Simulation summary

compound & symmetry & case & theory & remark & result \\
\hline
HfZrO4 & Pc & Mg on Hf's site next to a vacancy of O, on the O site with 2 Hf + 1 Zr neighbours at a mean 2.11 Å, net spin 1 μB at charge +1 and 0 μB at charge 0 & DFT-HSE06 & one charge is never the lowest (negative U); the host also self-traps holes; such energies were too low in their lab check & vertical photoionization energy for hole emission from charge state +1 2.14 eV \\
m-zirconium dioxide & - & $\mathrm{Ba_{Zr}}$, net spin moment: 2 μB for charge +2, 1 μB for charge +1 & DFT-HSE06 & the same atoms are lower as another defect; the host also self-traps holes; such energies were too low in their lab check & vertical photoionization energy for hole emission from charge state +2 2.01 eV \\